Calculated properties

formula & case & method & remark & shortest Cl(adsorbate)-Ti(surface) bond length [Å] \\
\hline
Cl2 on the clean TiN(111) surface, Ti-terminated & coverage 1.08 per nm², reacted: split into 2 × Cl (on Ti), 1 Cl-Cl bond opened & RPBE & the slab's magnetism is unchecked & 2.54 \\